HSE06 ΔSCF on r2SCAN geometries gives a Ga atom (neighbours O at 1.81, 1.89 and 1.89 Å; H at 1.59 Å; nearest metal Ga at 3.12 Å; 1.59 Å from the defect) at an O vacancy holding one H (charge +1; as H on metal; the missing O was bonded to 3 Ga; nearest metals Ga at 1.8 Å, Ga at 1.9 Å, Ga at 2.2 Å, Ga at 3.6 Å and Ga at 3.8 Å) in amorphous In-Ga-O with In:Ga = 1:5 (remark: not checked against measurements; a learned potential made the glass; without the cell's charged background, about 0.2 eV higher per unit of positive charge) a Ga 2p XPS binding energy shift vs. the mean over Ga atoms in the defect-free film of 0.22 eV.
r2SCAN gives an O atom (bonded to 1 Ga and 3 Zn; to 1 Ga and 2 Zn without the defect; 3.81 Å from the defect) at an O vacancy with one H 4.0 Å away (charge -1; as H on metal; the missing O was bonded to 2 Ga and 2 Zn; the metals nearest to the vacant site are Ga at 1.3 Å, Zn at 1.8 Å, Zn at 2.1 Å, Zn at 3.2 Å and Zn at 3.4 Å) in amorphous Ga-Zn oxide (Ga:Zn = 1:1) (remark: not checked against measurements; a learned potential made the glass; metals trap two of the electrons; without the cell's charged background, about 0.2 eV higher per unit of positive charge; with the core hole its sign may differ) an O 1s XPS binding energy shift (initial-state approximation) referenced to the mean of all O sites in the defect-free film of -0.31 eV and an initial-state O 1s core-level shift (CLS) from the same atom's binding energy in the pristine structure of 0.07 eV.
RPBE//r2SCAN+rVV10 predicts that the reaction 1/2 O2(g) → O(surface) on O adsorbed on clean InP(110), coverage 16.3 nm⁻² (1.47 nm² surface cell) (remark: r2SCAN+rVV10 missed its lab check on metals; a rebuilt layer, which a real surface needn't reach) has a cumulative average reaction energy up to this coverage, starting from zero of -2.55 eV and an incremental reaction energy, averaged from 12.2 per nm² up to this coverage of -2.40 eV.
PBEsol on HSE06 geometries gives Hf on Ga's site next to Li on Ga's site in beta-Ga2O3 (C2/m) (charge +1, spin 1, on the Ga site with 4 O at a mean 1.84 Å and the Ga site with 6 O at a mean 2.00 Å, about C1 symmetry, nucleus: Ga with 6 O at 1.93 to 2.06 Å, 2.01 Å from the atom with the most spin) a ⁶⁹Ga quadrupolar coupling constant CQ of 10.6 MHz and a Voronoi spin population of the atom of -0.006 electrons.
binary-encounter-Bethe (BEB) theory on G0W0 levels//ωB97X-D3(BJ) predicts that gaseous GaMeEt (name: ethyl(methyl)gallium) (remark: not checked against measurements) has a total EI cross section (50 eV) of 12.6 Å², a total EI cross section (70 eV) of 13.1 Å², a total EI cross section (100 eV) of 12.7 Å², a total EI cross section (200 eV) of 10.1 Å², a total EI cross section (500 eV) of 6.06 Å² and a total EI cross section (1000 eV) of 3.76 Å².
ωB97M-V/SMD//B3LYP-D4 predicts that the first transition state in the aqueous cleavage of the In-N bond of InCl2(H2O)-NHIn(OH)2(H2O) (a cluster model of InN) by H2O2 (keeping its O-O bond) (3 further explicit waters, etchant at 1 mol/L, a path on which the metal first binds the new group; at this point: In-O forms and H transfer) has a WBI(In–N_leaving) of 0.46, a central In atomic charge (IAO) of 1.28 e, a leaving-nitrogen IAO charge of -1.00 e and a Wiberg bond index of the forming In–O bond of 0.22.
HSE06 predicts that a defect pair of titanium replacing aluminum and interstitial hydrogen in w-AlN (M_tot = 0 μ_B at q = +2, M_tot = 1 μ_B at q = +1, metastable state at q = +1) (remark: one charge is never the lowest (negative U); the pair isn't bound at some charges) has a generalised configuration coordinate offset ΔQ between the +2 and +1 charge states of 1.13 amu^½ Å and a peak atomic displacement for the +2/+1 charge-state pair of 0.10 angstrom.
PBEsol on HSE06 geometries gives a defect pair of nitrogen replacing oxygen and nitrogen replacing oxygen in HfZrO4 (Pc, #7) (polar orthorhombic phase, Hf and Zr in alternate (001) planes, charge +1, spin 1/2, on the O site with 1 Hf and 2 Zr at a mean 2.11 Å and the O site with 1 Hf and 2 Zr at a mean 2.11 Å, about C1 symmetry, nucleus: O with 2 Hf at 2.13 to 2.25 Å and 2 Zr at 2.13 to 2.26 Å, 3.13 Å from the atom with the most spin) an isotropic ¹⁷O hyperfine constant A_iso of -4.46 MHz, an axial component of the ¹⁷O hyperfine tensor, (A∥ − A_iso)/2 of -1.95 MHz, a ¹⁷O NQCC of -0.85 MHz and a Voronoi spin population of the atom of 0.010 electrons.
HSE06 predicts that W on Al's site in alpha-Al2O3 (R-3c) (net spin 1 μB at charge -2 and 0 μB at charge -3) (remark: one charge is never the lowest (negative U); a lower state was found) has a trap level Et − Ev (3−/2−) of 7.50 eV and a trap depth Ec − Et (3−/2−) of 0.61 eV.
rev-vdW-DF2 predicts that an ordered monolayer of the thiol C11H25NS (R-SH → RS* + ½ H2, R = 11-aminoundecyl) on bare Rh(111) surface (coverage 4.02 molecules nm⁻², 1 per surface cell) (remark: this kind of calculation missed its lab check; such tilts were far too large) has a tilt angle of the tails relative to the surface normal of 46 degrees.
r2SCAN-D4//ωB97X-D3(BJ) predicts that the gas-phase protolysis Ru(MeCp)2 + HCl → Ru(MeCp)Cl + MeCpH (MeCpH: 1-methylcyclopentadiene) (remark: the same calculation in ωB97M-V missed its lab check on activation energies; the saddle lies below the separated products) has an enthalpic barrier at 298 K from infinitely separated reactants along the singlet reaction path of 115.0 kJ/mol.
optB86b-vdW gives 4L GaS (AbbA/CaaC/AccA/CaaC) (anion positions in capital letters, lowest atomic plane first) (remark: not checked against measurements; this method probably binds layers somewhat too strongly) an interlayer binding energy Eb per interface of 19.19 meV/Å^2.
HSE06 gives a defect pair of sulfur replacing nitrogen and a gallium vacancy in α-GaN (total spin moment of 1 μB in the -1 charge state and 0 μB in the -2 charge state) (remark: such values missed their lab check) an E(q = -1, Req of q = -2) − E(q = -1, Req of q = -1) of 0.58 eV, a S (q = -1, from the q = -2 geometry) of 13, an effective mode energy in charge state -1, one-dimensional -1/-2 configuration coordinate of 37 meV, an E(q = -2, Req of q = -1) − E(q = -2, Req of q = -2) of 0.64 eV, a S (q = -2, from the q = -1 geometry) of 14 and an effective mode energy in charge state -2, one-dimensional -1/-2 configuration coordinate of 40 meV.
HSE06 on r2SCAN geometries predicts that an O atom (bonded to 1 Ga and 2 Zn; to 1 In, 1 Ga and 2 Zn without the defect; 3.49 Å from the defect) at interstitial H (charge -1; as a hydroxyl; nearest metals Zn at 2.3 Å, Zn at 2.4 Å, Ga at 2.6 Å, Zn at 2.6 Å and In at 3.0 Å) in In-Ga-Zn oxide (amorphous, 1:3:6 metal atomic ratio) (remark: such values missed their lab check; a learned potential made the glass; metals trap two of the electrons, and in HSE06 such forms are almost never as stable as charge +1; includes a lasting rearrangement of the glass) has a C_Q(¹⁷O) of 4.64 MHz.
HSE06 on r2SCAN+rVV10 geometries predicts that P21/c monoclinic HfO2 with cation-site Gd (6.25%) and anion-site F (3.12%) (cell and ions relaxed to zero stress, single Hf30Gd2O62F2 SQS cell) (remark: not checked against measurements; 4f levels left out) has a theoretical VBM–CBM gap (counting any defect levels) of 5.78 eV.
ωB97X-D3(BJ) gives the saddle point for the gas-phase Ga(C2H5)3 + SiCl(CH3)3 → Ga(C2H5)2Cl + Si(CH2CH3)(CH3)3 ligand-exchange reaction (on the singlet potential energy surface) a breaking gallium–carbon bond distance of 2.04 angstrom, an order of the breaking gallium-carbon bond from Mayer analysis of 0.78, a breaking silicon–chlorine bond distance of 2.55 angstrom, an order of the breaking silicon-chlorine bond from Mayer analysis of 0.52, a r_Ga–Cl (forming bond) of 2.41 angstrom and a Mayer bond order between the bond-forming Ga and Cl atoms of 0.49.
r2SCAN gives a Zn atom (bonded to 4 O; 3.43 Å from the defect) at interstitial H (charge +1; as a hydroxyl; nearest metals Zn at 2.2 Å, In at 2.5 Å, In at 2.7 Å, Zn at 2.8 Å and Zn at 2.9 Å) in amorphous In-Zn-O with In:Zn = 1:2 (remark: such values missed their lab check; a learned potential made the glass) a C_Q(⁶⁷Zn) of -13.6 MHz and an EFG asymmetry parameter η of 0.43.
r2SCAN+rVV10 predicts that the band of the antisymmetric Si-N stretch of N bonded to Hf and three Si (the lower in wavenumber of 2 such; one mode per cell) at the reacting site after the step N-H* + HfCl4 → N-HfCl3* + HCl on amorphous Si3N4 with 4.3 NH2 and 4.3 NH per nm² (1.2 nm² cell) (remark: such values missed their lab check in r2SCAN+rVV10; one small patch, and a learned potential made the glass; the product may have lower forms) has a harmonic frequency of 816 cm^-1 and a harmonic wavenumber ν̃ of the deuterated analogue (D instead of H) of 831 cm^-1.
rev-vdW-DF2 predicts that an ordered monolayer of the phosphonic acid C6H2F5O3P (R-PO(OH)2 → RPO3H* + ½ H2, R = pentafluorophenyl) on bare Cu(100) surface (coverage 3.16 molecules nm⁻², 2 per surface cell) has a number of adsorbate–surface bonds averaged over the molecules of 3.5 per molecule and an average length of the bonds between the molecule's oxygen and surface copper of 2.21 angstrom.
DD-PBE0 on HSE06 geometries gives a defect pair of nitrogen replacing arsenic and tin replacing gallium in zinc-blende GaAs (charge 0, spin 1/2, about C3v symmetry, nucleus: Sn with 1 N at 2.37 Å and 3 As at 2.67 to 2.68 Å, part of the defect, 2.37 Å from the atom with the most spin) (remark: a mean over unlike nuclei or directions) a Voronoi spin population of the atom of 0.179 electrons.
rev-vdW-DF2 gives NiCp(NO) adsorbed on Ni/Si-terminated NiSi(111) precovered with 1.9 (Cp) per nm² (surface cell area 1.54 nm²) an intra-adsorbate Ni–N bond length of 2.06 angstrom and an intra-adsorbate N–O bond length of 1.48 angstrom.
HISS predicts that H interstitial near the Al2O3–Ge(001) interface (0.9 Å into the amorphous Al2O3 from interface 1, the upper (001) face of Ge against Al2O3, bonded to 1 O at charge +1, bonded to 1 O at charge -1) (remark: one site in one model; includes a wider rearrangement of the stack; the H stays a proton, with its electrons on the stack's own atoms; the same calculation in HSE06 missed its lab check) has a (+1/-1) charge transition level above the Ge VBM of 0.34 eV.
harmonic transition-state theory on r2SCAN+rVV10//rev-vdW-DF2 predicts that the reaction AlH(CH3)2I* → Al(CH3)2I* + H* on Al/Cu-terminated θ-CuAl2(101) (remark: the same calculation in rev-vdW-DF2 missed its lab check on barriers; an adsorbate has partly split; the barrier may be far too high, as the path may not begin at the reactant's lowest pose; the path may not begin at the reactant's pose; no saddle was found on the path) has a lg(k_rev/s⁻¹) at 300 °C, site-normalised, unit coverages of 10.3.
r2SCAN on r2SCAN+rVV10 geometries predicts that an N atom (bonded to N) of intact adsorbed N2 on bare monoclinic HfO2(001) (coverage 0.95 per nm²) (remark: the surface is metastable, as it has a lower form) has a ground-state Bader charge of N of 0.36 e.
rev-vdW-DF2//r2SCAN+rVV10 gives the reaction O(surface) + Cl2(g) → 2 Cl(surface) + 1/2 O2(g) on restructured clean m-ZrO2(001) after substituting 2 Cl for each of 5.6 O atoms per nm² (1.07 nm² surface cell) (remark: not checked against measurements; a rebuilt layer, which a real surface needn't reach) a cumulative average reaction energy up to this coverage, starting from zero of -0.53 eV.
HSE06-D3(BJ)//r2SCAN+rVV10 gives the reaction O-ZrCl(OH)2* + H2O → O-Zr(OH)3* + HCl (co-reactant's ligand exchange; following O-H* + ZrCl4 → O-ZrCl3* + HCl and then O-ZrCl3* + H2O → O-ZrCl2(OH)* + HCl and then O-ZrCl2(OH)* + H2O → O-ZrCl(OH)2* + HCl; the grafted Zr is bonded to one O and one OH of the surface) on α-cristobalite SiO2(101) with 4.9 single silanols per nm² (1.63 nm² cell) (remark: the saddle may be that of another motion) a theoretical E_gap (thin slab, incl. surface states, TS) of 6.91 eV.
HISS + transition-state theory with r2SCAN prefactors gives O-site F in amorphous Ga-Zn mixed oxide ([Ga]:[Zn] = 5:1) (per-site values, averaged) (remark: a learned potential made the glass; not checked against measurements; a lower hop is often missed; one hop doesn't show how mobile it is) a log10 k_hop for F relocating by its lowest-barrier hop, k in s⁻¹, q = +1, 100 °C of -4.9, a log10 k_hop for F relocating by its lowest-barrier hop, k in s⁻¹, q = +1, 250 °C of 0.3 and a log10 k_hop for F relocating by its lowest-barrier hop, k in s⁻¹, q = +1, 400 °C of 3.2.
PBEsol on r2SCAN+rVV10 geometries gives Ti in place of Hf at the 180° domain wall on (010) in polar orthorhombic (Pca21) Hf0.5Zr0.5O2 (with the tetragonal pattern kept and the polar layers in register, cations ordered in planes that alternate along c, charge 0, defect at (0, 0, 0) of the non-polar parent's cell, one defect per 53 Å² of wall, wall moving with oxygen staying in its cation tetrahedron) (remark: not checked against measurements) an energy barrier for the DW to step through the point defect, easy direction of motion of 0.097 eV, an energy barrier for the domain wall to step through the defect in the harder direction of 0.160 eV, a highest overall energy barrier for domain-wall motion past the defect in the easier direction of 0.317 eV, a largest overall uphill energy for the domain wall to get past the defect, harder of the two directions of 0.317 eV and an energy barrier for moving the defect-free domain wall over the same wall area of 0.127 eV.
PBEsol on r2SCAN+rVV10 geometries predicts that a coherent rutile TiO2/SnO2 multilayer with periodic (101) stacking (3 cation layers alternating with 1, unstressed Pc phase, parent rutile axes) (remark: not checked against measurements; the rutile cell can't hold a distortion that may lower it) has a site-averaged aa component of the O Born effective charge tensor of -2.73 e, a bb component of the Born effective charge tensor averaged over O sites of -2.75 e and an average Born effective charge of O along the c axis of -3.25 e.
ωB97M-V//r2SCAN+rVV10 gives SiMe4 adsorbed on chlorinated rutile TiO2(110), with 2.6 terminal Cl and 2.6 bridging Cl per nm² (undissociated, 0.87 molecules/nm²) (remark: not checked against measurements; depends on the slab's thickness; at best metastable, as a reacted form is lower in r2SCAN+rVV10) an adsorption energy (negative if bound) of -0.71 eV.
LAK on r2SCAN geometries gives CdSe:In (wurtzite, P6₃mc) with In replacing 2.78% of the Cd atoms (4.9×10²⁰ cm⁻³) (ordered doping with neutral centers, lattice parameters constrained to undoped r2SCAN+rVV10 values, excluding spin-orbit coupling) (remark: not checked against measurements) a number of free electrons per dopant atom of 1.
DD-PBE0 predicts that O-site F in amorphous In-Zn mixed oxide ([In]:[Zn] = 2:1) (on a host O site, original nearest neighbours Zn (1.89 Å), Zn (1.98 Å), In (2.15 Å) and In (2.18 Å)) (remark: a learned potential made the glass; not checked against measurements; one site in one model; includes a lasting rearrangement of the glass) has an O-vacancy filling reaction energy vs. ½F2 (q_empty = +2, q_filled = +1, EF at CBM, favorable below zero) of -3.93 eV.